Calculated properties

Task: estimate the GGA-PBEsol result for Co3NiSi8 (space group C2/m) (+0.5% biaxial strain in the (001) plane).
Answer: electronic DOS in a window of about ±0.4 eV centered on the Fermi energy 0.267 states/eV per atom, total energy per atom referenced to zero strain 0.558 meV/atom and average of the two in-plane principal stresses (tension taken as positive) 1.405 GPa

Task: estimate the r2SCAN meta-GGA result for Al3Mg (space group Cmmm) (+3% equibiaxial strain in (001), other strain components zero) (remark: doubtful).
Answer: total energy per atom referenced to zero strain 14.88 meV/atom

Task: estimate the GGA-PBEsol result for ordered Hf0.5Zr0.5C (space group P4/mmm).
Answer: volume 12.5 Å³ per atom

Q: What does PET-OMat-S (machine-learned potential) give for Ta2MgCaN4 (space group I-4m2) (under biaxial strain of -2.25% in the (001) plane)?
A: The volume is 10.8 Å³ per atom.